Computed values

rigid-ion Morse (force field) predicts that Mg6 O7 Zn1 [R-3m] ((11-20) plane strained biaxially by +1%) has a strain energy of 1.995 meV atom⁻¹ and an avg. in-plane stress (+ = tension) of 3.337 GPa.